compound & space group & system & method & surface energy [J/m2] \\
\hline
La$_{5}$P$_{4}$Se(001) slab & Immm & outermost layer a half layer of LaSe, subsurface P & r²SCAN+rVV10 & 1.05 \\
MgCu2-type NdPt$_{2}$(111) slab & - & outermost layer a half layer of Pt, subsurface Nd & r²SCAN & 1.60 \\
low clinoenstatite MgSiO$_{3}$(010) slab & - & outermost layer a half layer of O, subsurface MgO & r²SCAN & 1.21 \\
Sr$_{2}$GaNbO$_{6}$(100) slab & I4/m & outermost layer a half layer of O, subsurface a half layer of O and Sr$_{2}$GaNbO$_{2}$ & r²SCAN & 1.31 \\
PrCrTeO6 & P-31c & (10-10) surface, ending in Cr (out of CrTe) over half a plane of O, half a plane of O, Te (out of CrTe) and Pr2O4 & r²SCAN+U & 1.37 \\
LaCrS3 & Pnma & (100) surface, ending in S over La & r²SCAN & 0.84 \\
Sc$_{3}$AsSe$_{2}$(010) slab & Immm & outermost layer Sc$_{3}$AsSe$_{2}$, subsurface Sc$_{3}$AsSe$_{2}$ & r²SCAN & 0.60 \\
HfZr$_{5}$N$_{3}$(130) slab & Cmmm & outermost layer a half layer of N, subsurface HfZr$_{2}$ & r²SCAN & 2.35 \\
BiScO3 & C2/m & (010) surface, ending in BiScO3 over BiScO3 & r²SCAN & 0.68 \\
Ca$_{5}$Sb$_{3}$(10-11) slab & P6$_{3}$/mcm & outermost layer a half layer of Ca, subsurface Sb & r²SCAN+rVV10 & 0.81 \\
MgSe$_{2}$O$_{5}$(010) slab & Pbcn & outermost layer 2 O, subsurface 2 Se and MgO$_{3}$ & r²SCAN & 0.62 \\
tetragonal Nb$_{5}$Ge$_{3}$(100) slab & - & outermost layer Nb, subsurface Ge & r²SCAN & 2.33 \\
SnSbBS4 & P21 & (100) surface, ending in half a plane of S over B & r²SCAN+rVV10 & 0.23 \\
Ce$_{3}$Ni$_{2}$B$_{2}$N$_{3}$(101) slab & I4/mmm & outermost layer a half layer of N, subsurface Ce and Ni & r²SCAN & 1.89 \\
B2 CsCl(211) slab & - & outermost layer CsCl, subsurface CsCl & r²SCAN+rVV10 & 0.29 \\
ZrSnTe(100) slab & P4/nmm & outermost layer ZrSnTe, subsurface ZrSnTe & r²SCAN & 0.90 \\
AlPO$_{4}$-31(11-20) slab & - & outermost layer O, subsurface AlPO & r²SCAN & 0.72 \\
Ta$_{5}$B$_{2}$P(101) slab & I4/mcm & outermost layer a half layer of P, subsurface Ta & r²SCAN & 3.32 \\
argyrodite Ag$_{7}$PS$_{6}$(100) slab & - & outermost layer AgS (out of Ag$_{2}$S), subsurface Ag (out of Ag$_{2}$S), Ag, Ag, 4 S, Ag, S, Ag, Ag, 2 P, Ag, Ag, S, Ag, 4 S, Ag, Ag, Ag$_{2}$S and Ag$_{2}$S & r²SCAN & 0.37 \\
BaCaMnTe$_{3}$(130) slab & Cmcm & outermost layer Mn, subsurface Ba & r²SCAN+rVV10 & 0.48 \\
ordered Mg$_{0.75}$Zn$_{0.25}$O(241) slab & Cmmm & outermost layer Mg$_{3}$ZnO$_{4}$, subsurface Mg$_{3}$ZnO$_{4}$ & r²SCAN & 2.25 \\
Ta3Mo5 & Immm & (013) surface, ending in half a plane of Ta over Ta and Mo & r²SCAN & 3.53 \\
γ-Mg$_{2}$GeO$_{4}$(111) slab & - & outermost layer a half layer of Mg, subsurface 4 O & r²SCAN & 2.16 \\
claudetite II (As$_{2}$O$_{3}$) & - & (001) slab, outermost layer AsO, subsurface AsO and O & r²SCAN+rVV10 & 0.16 \\